First-principles data

PW91 gives L12 zirconium trialuminide a D(E) averaged from about 0.2 eV below to about 0.2 eV above E_F of 0.458 states/eV per atom. DFT-LDA gives CuAl7 in C2/m (-3.6% biaxial strain in the (001) plane) a D(E) averaged from about 0.2 eV below to about 0.2 eV above E_F of 0.358 states/eV per atom. PBE+U gives LaLuNi2O6 in Imm2 (spins ferromagnetic) a D(E) averaged from about 0.2 eV below to about 0.2 eV above E_F of 0.127 states/eV per atom, a spin polarization near the Fermi level of 100 % and a maximum local spin moment of 1.379 μB. GGA-PBEsol predicts that CdTaO3 in Pm-3m has a D(E) averaged from about 0.2 eV below to about 0.2 eV above E_F of 0.373 states/eV per atom.